Q: What does PET-OMat-S (machine-learned potential) give for PtPd$_{2}$NiGe$_{4}$ (space group Pm) (+1% biaxial strain parallel to (001))?
A: The V/N is 16 Å³ per atom.